copper (Cu) (Fm3̄m), solute element Ru at the (100)-oriented free surface, (9 1̄ 1) vicinal slab, no reconstruction, steps ∥ [011], terraces 11.4 Å across, 1 Ru/7.6 Å of step, Ru-for-Cu substitution at the step edge
functional: RPBE on rescaled PBEsol geometries
remark: relaxed with another moment than this method's
magnetic moment of Ru: 1.3 μB